Calculated properties

Formula & Symmetry & Case & Theory & Result \\
\hline
cubic elpasolite Cs$_2$NaYF$_6$ & - & S-for-F substitution, 16.7% S & r²SCAN & average bond length at the dopant site (2 nearest neighbors) 2.718 Å; ΔV/V (per-atom volumes) 13.60 % \\
Ba$_2$PbHfO$_6$ & P4/mmm & - & r2SCAN+rVV10 & calculated widest band gap in the vicinity of the Fermi level 2.142 eV; calculated energy gap between occupied and unoccupied states 2.142 eV \\